formula, case, theory, stockholder (Hirshfeld) charge on Zr [e], stockholder (Hirshfeld) charge on O [e], stockholder (Hirshfeld) charge on Cl [e]
gaseous ZrOCl⁺, "singlet, cation of: chlorooxozirconium", ωB97X-D3(BJ), 1.39, -0.33, -0.07